Simulation summary

Calculations on Pt at the Σ9 (114)[1-10] symmetric tilt grain boundary in bcc Mo (one solute atom per 0.84 nm²) with r2SCAN meta-GGA (remark: not checked against measurements) yield a free surface segregation energy E_seg (bulk Mo substitutional reference, most stable site on either fracture surface, exothermic negative) of -1.76 eV.